Computed values

Calculations on AsGa6N5 in P31m with SevenNet-0 (machine-learned potential) yield a VRH shear modulus G of 45.53 GPa, an E_VRH of 119.7 GPa, an elastic stiffness constant C11 of 159.9 GPa, an elastic stiffness constant C12 of 75.13 GPa, an elastic stiffness constant C13 of 73.89 GPa and an elastic stiffness constant C33 of 207.4 GPa.